First-principles data

Calculations on AuAl [P6/mmm, hexagonal] with HSE06 yield a lowest optical-branch frequency at the BZ center (negative for an imaginary mode) of -68.15 cm-1.
With SevenNet-0 (machine-learned potential), we obtain for ordered NbNiSi0.25Ge0.75 [I4mm, tetragonal] (+1.5% axial strain along [110] at fixed cross-section) a lowest optical-branch frequency at the BZ center (negative for an imaginary mode) of 52.88 cm-1.
Calculations on B19 TiPd [Pmma, orthorhombic] (under biaxial strain of +2.4% in the (100) plane) with r²SCAN yield a lowest optical-branch frequency at the BZ center (negative for an imaginary mode) of 70.92 cm-1.
Calculations on ScPdCoGa [F-43m, cubic] with SevenNet-0 (machine-learned potential) (remark: not the ground state) yield a lowest optical-branch frequency at the BZ center (negative for an imaginary mode) of 81.17 cm-1.